At the DFT (PBEsol) level, TiNiGe4 (F222) shows a formation energy of -0.16 eV/atom.

At the DFT (PBEsol) level, PbZnTe2 (C2/m) shows a formation energy of -0.23 eV/atom.

At the r2SCAN meta-GGA level, Bi3Se2S2 (C2/m) shows a formation energy of -0.28 eV/atom.

At the DFT (PBEsol) level, ZrSnS2Se2 (Cm) shows a formation energy of -0.87 eV/atom.

At the AM05 level, FeCoNi2 (I4/mmm) (remark: doubtful: it includes the strain energy of another functional's geometry) shows a formation energy of -0.04 eV/atom.

According to SCAN+rVV10, BaCrF6 (Fm-3m) has a formation energy of -3.26 eV/atom.

According to DFT (PBEsol), MgGeH6 (R-3) has a formation energy of 0.16 eV/atom.

At the PET-OMat-S (machine-learned potential) level, ordered Ga1.5Al0.5NP (Pm) shows a formation energy of -0.41 eV/atom.

At the r2SCAN meta-GGA level, In4Al2NAs5 (Pm) shows a formation energy of -0.33 eV/atom.

At the DFT-LDA level, Hf4GaGeB2 (P-6m2) shows a formation energy of -0.53 eV/atom.

At the PBEsol+D3(BJ) level, ordered In0.125Al0.875As (Pmm2) (remark: doubtful: it includes the strain energy of another functional's geometry) shows a formation energy of -0.32 eV/atom.

At the vdW-DF level, ordered AlTe0.5Se0.5 (P3m1) shows a formation energy of -0.68 eV/atom.

According to DFT (PBEsol), Pt5NiZn4 (P4/mmm) has a formation energy of -0.45 eV/atom.

According to DFT (PBEsol), FeCoAl (P63/mmc) has a formation energy of -0.23 eV/atom.

At the DFT (PBEsol) level, Cu2SnS2Te (Imm2) shows a formation energy of -0.26 eV/atom.

At the r²SCAN+rVV10 level, TiOBr (titanium oxybromide) (Pmmn) shows a formation energy of -2.49 eV/atom.

According to r2SCAN meta-GGA, Sn3Pb3Se5Te (P3m1) has a formation energy of -0.51 eV/atom.

According to r2SCAN meta-GGA, RbSrCl3 (P4/mbm) has a formation energy of -2.57 eV/atom.

At the PET-OMAD-S (machine-learned potential) level, ZnIrBr6 (P3) shows a formation energy of -0.51 eV/atom.

At the SevenNet-0 (machine-learned potential) level, MgZrIrIn (F-43m) shows a formation energy of -0.39 eV/atom.

At the GAM level, Sn3N4 (tin(IV) nitride) (Pnma) shows a formation energy of 0.61 eV/atom.

According to HSE06 hybrid DFT, Na4GaCl5 (C2/m) has a formation energy of -1.66 eV/atom.

According to HSE06 hybrid DFT, ordered In0.5Al0.5As0.5Sb0.5 (Pmmn) (remark: doubtful: it includes the strain energy of another functional's geometry) has a formation energy of 0.01 eV/atom.

According to HSE06+D3(BJ), Pt5S2Se4Te4 (P3m1) (remark: doubtful: it includes the strain energy of another functional's geometry) has a formation energy of -0.42 eV/atom.